Computed values

V_O defect in the interface region of a-HfO<sub>2</sub> on a-In<sub>3</sub>GaZn<sub>2</sub>O<sub>8</sub> (4.3 Å into the amorphous HfO2 from interface 2, at a site bonded to 3 Hf) was studied in HISS (remark: one site in one model; shallow levels aren't counted; a lower structure may be missing), where its charge state stable throughout the band gap of amorphous In<sub>3</sub>GaZn<sub>2</sub>O<sub>8</sub> equals 2 e. V_O defect in the interface region of a-Al<sub>2</sub>O<sub>3</sub> on a-In<sub>3</sub>GaZn<sub>2</sub>O<sub>8</sub> (1.3 Å into the amorphous In3GaZn2O8 from interface 1) was studied in DFT (r2SCAN) (remark: one site in one model; shallow levels aren't counted; a nearby site is lower; a lower state of another sort isn't counted; a lower structure may be missing), where its charge state stable throughout the band gap of amorphous In<sub>3</sub>GaZn<sub>2</sub>O<sub>8</sub> equals 2 e.